{"formula": "Ca2PtZn3", "sg": "P63/mmc", "xc": "DFT-r2SCAN", "principal EFG component V_zz at the Pt site [×10²¹ V/m²]": -17.7, "Pt quadrupolar asymmetry parameter η_Q": 0.00}
{"formula": "Sr3OsO6", "sg": "P-1", "xc": "DFT-r2SCAN", "principal EFG component V_zz at the Os site [×10²¹ V/m²]": -19.6, "Os quadrupolar asymmetry parameter η_Q": 0.05, "absolute value of eQV_zz/h at the osmium nucleus [MHz]": 408, "position of the highest-frequency peak in the osmium NQR spectrum [MHz]": 204}
{"formula": "Fe2Pd4Pt", "sg": "Immm", "xc": "DFT-r2SCAN", "principal EFG component V_zz at the Pt site [×10²¹ V/m²]": 6.61, "Pt quadrupolar asymmetry parameter η_Q": 0.33}
{"formula": "KAu2SbS4", "sg": "I222", "xc": "r²SCAN+rVV10", "principal EFG component V_zz at the Au site [×10²¹ V/m²]": -47.4, "Au quadrupolar asymmetry parameter η_Q": 0.15}